DFT results

Calculations on C on Hf's site near the interface of monoclinic HfO2(001) on amorphous SiO2 (0.4 Å into the monoclinic HfO2 from interface 2, at a site bonded to 7 O) with HSE06 (remark: one site in one model; a metastable level; includes a wider rearrangement of the stack; its depth differs with its charge; this method missed its lab check) yield a height of the -1/-2 charge-state transition level above the valence band maximum of monoclinic HfO2 of 3.56 eV, a (-1/-2) CTL below the CBM of m-HfO2 of 2.12 eV, a defect level (-1/-2) above E_V of a-SiO2 of 4.17 eV and a trap depth below the conduction band of amorphous SiO2, -1/-2 transition of 3.30 eV.